Computed values

With DFT-HSE06, we obtain for ZnGa2SnP4 (space group I-4) a calculated band gap of 1.79 eV.
Calculations on ordered Ga2Ge0.5Si0.5As2 (space group Imm2) with DFT-HSE06 yield a calculated least direct gap of 1.58 eV.
Calculations on MnNi2Pt (space group P4/mmm) with phonons alone in PBEsol, with the spins held in order, at 300 K yield a phonon-limited resistivity at 300 K of 7.41 μΩ cm and a phonon-limited mean free path of electrons at 300 K of 15.0 nm.
With DFT-r2SCAN, we obtain for Ni1 P2 (space group Pbca) a density of 4.92 g/cm³, an energy above competing phases of -56 meV/atom, a cohesive energy of 4.24 eV/atom and a states at Fermi level of 0.03 per eV per atom. Experiment gives Ni1 P2 (phase not stated) a density of 4.7 g/cm³ (synthesised at 65 kbar).
With DFT-HSE06, we obtain for CdO (space group F-43m) a calculated band gap of 0.99 eV. When CdO (Fm-3m) is measured, the optical gap is 2.1 eV (mostly optical gaps, may exceed electronic gap).
With DFT-r2SCAN, we obtain for Co5 Ga8 (space group I41/a) a largest atomic moment of 0.83 μB, a magnetisation of 0.00 T and a size of the spin polarisation at Fermi level of 0.00 %.
With HSEsol, we obtain for Cu2 S4 Ti1 Zn1 (space group P-42m) a static permittivity of 11.3.
With DFT-r2SCAN, we obtain for rutile-type IrO2 a reflectance at 58.4 nm by TDDFT of 13.1 %, a reflectance at 30.4 nm by TDDFT of 2.47 %, a depth of absorption at 58.4 nm by TDDFT of 6.5 nm and a depth of absorption at 30.4 nm by TDDFT of 11.2 nm.